{"formula": "AgGaP2Se6", "sg": "P-31c", "xc": "an optimally tuned hybrid with spin-orbit coupling", "calculated bandgap energy [eV]": 1.59, "expt.": "AgGaP2Se6 (α, orthorhombic, Pbca): band gap = 2.6 eV"}
{"formula": "TiFe3Co8Al4", "sg": "No. 123", "xc": "DFT (r2SCAN)", "calculated bandgap energy [eV]": 0.00}
{"formula": "NiS4", "sg": "No. 2", "xc": "r2SCAN+rVV10", "calculated bandgap energy [eV]": 0.49}
{"formula": "Sm2MnFeO6", "sg": "No. 14", "xc": "DFT (r2SCAN)", "remark": "4f levels left out", "calculated bandgap energy [eV]": 0.22}
{"formula": "AuGaCl5", "sg": "No. 5", "xc": "hybrid DFT (HSE06)", "calculated bandgap energy [eV]": 2.23}
{"formula": "LuSCl", "sg": "No. 14", "xc": "hybrid DFT (HSE06)", "calculated bandgap energy [eV]": 3.74}
{"formula": "RbRa2Nb3O10", "sg": "P1", "xc": "hybrid DFT (HSE06)", "calculated bandgap energy [eV]": 3.62}
{"formula": "NaAuF2", "sg": "No. 166", "xc": "hybrid DFT (HSE06)", "calculated bandgap energy [eV]": 2.73}
{"formula": "Sc2SeS2", "sg": "No. 70", "xc": "r2SCAN+rVV10", "calculated bandgap energy [eV]": 0.98}
{"formula": "Ar2NaSbF6", "sg": "No. 225", "xc": "hybrid DFT (HSE06)", "calculated bandgap energy [eV]": 7.34}
{"formula": "Cs3Al2F9", "sg": "No. 166", "xc": "hybrid DFT (HSE06)", "calculated bandgap energy [eV]": 8.10}
{"formula": "NaAcSe2", "sg": "No. 166", "xc": "hybrid DFT (HSE06)", "calculated bandgap energy [eV]": 3.06}